HSEsol run on HgMg2S4Zn (space group I-42m), Sb_{Zn}, substitution level 1/5 finished: calculated largest spacing between adjacent energy levels near the Fermi level = 1.793 eV, largest local spin magnetic moment μ_spin = 0.055 μ_B
DFT (PBEsol) run on Pd4Au5 (space group I4/mmm), (100) surface, 12.8 Å film finished: work function φ = 5.01 eV
DFT (r2SCAN) run on Ta5TiC5Si (space group Cm) finished: enthalpy of formation = -0.63 eV/atom
r2SCAN+SOC run on Ir2Si3Ti3 (space group Cmcm), V_{Si}⁰ (next to 2 Ir and 7 Ti), 48 atoms per supercell, pure elements as reference (remark: doubtful: it includes the strain energy of another functional's geometry) finished: defect formation energy = 3.79 eV
PBEsol+D3(BJ) run on Al4AsGa6P8Sb (space group Pm) (remark: doubtful: it includes the strain energy of another functional's geometry) finished: energy of mixing ΔE_mix (reference states: Ga3Al2P4As and Ga3Al2P4Sb, both in space group R3m) = 0.777 meV per atom
PET-OMAD-S (machine-learned potential) run on Al3In2N5 (space group C2), V_{N}⁰ (next to 3 Al and 1 In), 30 atoms per supercell, pure elements as reference finished: defect formation energy = 3.34 eV
DFT (r2SCAN) run on BeCd4S2Te3 (space group Cm) finished: V/N = 28.6 Å3/atom
rSCAN run on zinc-blende gallium phosphide (space group F-43m), Pd_{Ga}, substitution level 1/27 (remark: doubtful: the moment doesn't fit the electron count, so bands are partly filled on this k-mesh) finished: total spin moment per cell = 1.249 μ_B, largest local spin magnetic moment μ_spin = 0.336 μ_B
WC run on AlTi7 (space group Fm-3m), V_{Al}⁰, 32 atoms per supercell finished: electronic DOS in a window of about ±0.4 eV centered on the Fermi energy = 1.606 states/eV per atom
r2SCAN+D3(BJ)-ATM+SOC run on As2AuBa2Cu(11-20) slab (space group P-6m2), 4.4 Å thin film finished: EA = 2.10 eV
hybrid DFT (HSE06) run on O4Rb2Zn3 (space group C2/c), V_{Rb}⁰, 36 atoms per supercell finished: calculated largest spacing between adjacent energy levels near the Fermi level = 2.980 eV, calculated energy separation between the highest filled and lowest empty states = 0.000 eV, total spin moment per cell = 1 μ_B, largest local spin magnetic moment μ_spin = 0.131 μ_B
DFT (r2SCAN) run on HgSSe2Zn2 (space group P3m1), Al_{Hg}, substitution level 1/4 finished: substitution energy = -0.97 eV
DFT (r2SCAN) run on Ir3Ni(1 1 0) slab (space group Pmmm), 6.5 Å thin film finished: surface energy = 2.43 J/m2
hybrid DFT (HSE06) run on Cd3HgTe6Zn2 (space group P3m1), V_{Cd}⁰ (site 3 of 3), 36 atoms per supercell, pure elements as reference (remark: doubtful: it includes the strain energy of another functional's geometry) finished: defect formation energy = 2.80 eV
hybrid DFT (HSE06) run on Bi2S4Sr (space group Cmcm), As_{S} (next to 4 Bi), x_As = 4.17% finished: lattice constant a = 4.043 angstrom, b = 13.37 angstrom, lattice parameter c = 13.67 angstrom, mean dopant–neighbour distance over the 4 closest atoms = 2.902 angstrom, ΔV/V (per-atom volumes) = 0.808 %
hybrid DFT (HSE06) run on Ag3Cu2La2 (space group C2/m), In_{Ag} (11-fold site), substitution level 1/12 finished: electronic DOS in a window of about ±0.4 eV centered on the Fermi energy = 0.482 states/eV per atom
DFT (PBEsol) run on NbS5Ta (space group C2) (remark: doubtful: the gap is so narrow that the bands may be inverted) finished: directionally averaged hole effective mass (harmonic mean) = 0.624 mₑ
rVV10 run on MoSe8TiZr2 (space group C2/m) finished: lowest optical phonon frequency at Γ (imaginary shown as negative) = 66.15 cm-1
MS1 run on InS4Zr2 (space group P2/m), In_{i}⁰, 28 atoms per supercell finished: electronic DOS in a window of about ±0.4 eV centered on the Fermi energy = 0.345 states/eV per atom
r2SCAN+SOC run on In3Ir2Mg3Rh(10-10) slab (space group P-62m), 19.9 Å thin film finished: surface energy = 1.37 J/m2
hybrid DFT (HSE06) run on BaAg3In (space group I4mm) finished: electronic DOS in a window of about ±0.2 eV centered on the Fermi energy = 0.381 states/eV per atom
DFT (PBEsol) run on Mo3Ta3V2(0 1 0) slab (space group Immm), 6.7 Å thin film finished: surface energy = 2.93 J/m2
r2SCAN-L run on γ-pentaniobium trisilicide, W_{Si}, x_W = 5.56% finished: electronic DOS in a window of about ±0.4 eV centered on the Fermi energy = 0.638 states/eV per atom
DFT (r2SCAN) run on TiPdPb (space group F-43m), neutral Pb-on-Pd antisite, 24-atom cell (remark: doubtful: the moment doesn't fit the electron count, so bands are partly filled on this k-mesh) finished: total spin moment per cell = 2.741 μ_B, largest local spin magnetic moment μ_spin = 0.728 μ_B
MACE-MPA-0 (machine-learned potential) run on LuO2Sc (space group R-3m) finished: bulk modulus B = 113 GPa
DFT (LDA) run on C2Cr3Hf4N5 (space group R3m) (remark: doubtful: it includes the strain energy of another functional's geometry) finished: enthalpy of formation = -1.42 eV/atom
DFT (LDA) run on Mo2NbSe6 (space group Cm), 2D form, layer count 1 finished: work function φ = 5.68 eV
hybrid DFT (HSE06) run on Ga4S3SeTe2 (space group Cm) (remark: doubtful) finished: electron effective mass m* = 0.41 mₑ
DFT (r2SCAN) run on Pd9Cu2Zn (space group P4/mmm), Al substituting for Zn, 1 in 4 finished: substitution energy = -1.12 eV
hybrid DFT (HSE06) run on BaIrRhSn2 (space group P4/nmm) finished: calculated E_g = 0.00 eV
hybrid DFT (HSE06) run on GeNSr2Zn (space group P2_1/m) finished: calculated E_g = 0.00 eV
r2SCAN+D3(BJ) run on GeS2Se4Sn2 (space group P3m1), Ga_{Sn} (next to 3 S and 3 Se), substitution level 1/8 finished: substitution energy = 0.59 eV